DFT results

1. otherwise H-terminated Si(110), reaction SiH2Cl* + H* → SiH2* + HCl(g) (elimination from an adsorbed fragment; the group's Cl leaves with the other site's H, and its Si atom bonds to that site) at two bonded surface atoms (Si-SiH2Cl and Si-H), 1.25 nm² cell: transition-state theory on ωB97M-V//r2SCAN+rVV10 (remark: not checked against measurements; a lower path may exist) decadic logarithm of the kinetic constant for passing over the barrier, k in s⁻¹, at 400 °C -10.2, decadic logarithm of the kinetic constant for passing over the barrier, k in s⁻¹, at 600 °C -4.8, decadic logarithm of the kinetic constant for passing over the barrier, k in s⁻¹, at 800 °C -1.4, decadic logarithm of the kinetic constant for passing over the barrier, k in s⁻¹, at 1000 °C 1.0
2. OH-covered a-SiO$_{2}$ with 4.1 OH nm⁻², reaction O-H* + SiH3(NEt2) → O-SiH3* + HNEt2 (first ligand exchange), 1.45 nm² cell: transition-state theory on r2SCAN+rVV10 (remark: this method missed its lab check on barriers; one patch of a glass that a learned potential made; the products lie above the transition state) log10 of the rate constant in s⁻¹ from an intermediate at 100 °C 8.1, log10 of the rate constant in s⁻¹ from an intermediate at 200 °C 8.9, log10 of the rate constant in s⁻¹ from an intermediate at 300 °C 9.5, log10 of the rate constant in s⁻¹ from an intermediate at 400 °C 9.9
3. otherwise H-passivated Si(001)-2×1 surface, reaction Si3H8(g) → SiH(SiH3)2* + H* (dissociative adsorption; SiH(SiH3)2 goes to the Ge atom and H to the Si atom) at the two atoms of one dimer (bare Si and bare Ge), 2.36 nm² cell: transition-state theory on HSE06-D3(BJ)//r2SCAN+rVV10 (remark: r2SCAN+rVV10 missed its lab check on barriers) log10 of the rate constant in s⁻¹ from the adsorbed state at 800 °C 10.9, log10 of the rate constant in s⁻¹ from the adsorbed state at 1000 °C 11.1